[r2SCAN] orthorhombic silver thiocyanate: magnetic moment per atom = 0.00 Bohr magnetons per atom
[PET-MAD scaled to r²SCAN, in a cluster expansion on structures that the potential relaxed and DFT didn't] LiPt2Zn (Fm-3m), pair: Li Zn: order–disorder transition temperature from an MLIP-based cluster expansion scaled to DFT = 561 K, complete disordering temperature (MLIP-based cluster expansion, scaled to DFT) = 602 K, antisite fraction at 1000 K (MLIP cluster expansion scaled to DFT) = 50 %, E_ord (MLIP-CE, scaled to DFT) = 22 meV atom⁻¹
[r²SCAN, of the electrons alone, at long wavelengths] hexagonal ZrMgS2 (P6_3/mmc): real part of the refractive index = 3.580, Δn = 1.131
[phonons alone in r²SCAN, at 300 K] orthorhombic Ga2Cu2YLi (Cmmm): electron mean free path λ at 300 K (r2SCAN) = 6.8 nm
[LDA] Cs2GeCl6 (Fm-3m): inverse absorption coefficient α⁻¹ at 30.4 nm from time-dependent density functional theory = 139.5 nm, inverse absorption coefficient α⁻¹ at 58.4 nm from time-dependent density functional theory = 10.2 nm, R(30.4 nm) from TDDFT = 0.39 %, R(58.4 nm) from TDDFT = 12.6 %, optical penetration depth at 30.4 nm divided by that at 58.4 nm = 13.7
[HSE06] orthorhombic Ca3AsN (Imma): computed minimum direct energy gap = 1.64 eV
[r2SCAN] hexagonal Zn2NiMg6 (P-62m), spin-restricted: volumetric mass density = 3.39 g/cm^3, E_coh per atom = 2.06 eV per atom, density of states at the Fermi energy = 0.342 per eV per atom
[r²SCAN+rVV10] trigonal SnCl3 (P312): magnetic moment per atom = 0.00 Bohr magnetons per atom